First-principles data

Compound; Symmetry; Case; Functional; Result
ordered Hf0.5Zr0.5O2; P21/m; +2% biaxial strain in the (001) plane, other dimensions held; MACE-MPA-0 (machine-learned potential); average in-plane stress (tensile positive) 6.211 GPa
LiAgAl2Si2; P-3m1; -; GGA-PBEsol; density of states within about 0.2 eV of the Fermi energy 0.168 states/eV per atom